Simulation summary

A Zn atom (neighbours O at 1.88, 1.91 and 1.92 Å; nearest metal Zn at 2.79 Å; 2.1 Å from the defect) at an O vacancy (charge +1; the missing O was bonded to 1 Ga and 3 Zn; nearest metals Zn at 2.0 Å, Zn at 2.1 Å, Zn at 2.3 Å, Zn at 3.0 Å and Ga at 3.0 Å) in a-Ga-Zn-O (cation ratio Ga:Zn = 1:2) was studied in r²SCAN (remark: not checked against measurements; a learned potential made the glass; the isotropic part lacks core polarization; this form is never the stable one in HSE06), where its ⁶⁷Zn isotropic hyperfine parameter A_iso equals 46.6 MHz, its principal value of A(⁶⁷Zn) with the smallest magnitude equals 36.2 MHz, its intermediate-magnitude principal value of the ⁶⁷Zn hyperfine tensor equals 42.7 MHz and its zinc-67 principal hyperfine parameter A of largest magnitude equals 61.0 MHz.